First-principles data

When a surface Ru atom (bonded to 9 Ru, and to Ru of the adsorbate; 1.2 Å below the adsorbate-free surface's top heavy atom) beside reacted (benzene)(1,3-cyclohexadiene)ruthenium (split into C6H8Ru (on O and Ru) and C6H6 (with no bond to the surface)) on 0.25 ML O(hcp)/Ru(0001)-(2×2) (coverage 0.99 × 10¹⁴ cm⁻²) is calculated with r²SCAN+rVV10 (remark: other products may be lower), the shortest bond length Ru-Ru is 2.56 Å, the longest bond length Ru-Ru is 2.73 Å and the bond length Ru-Ru (to the adsorbate) is 2.54 Å.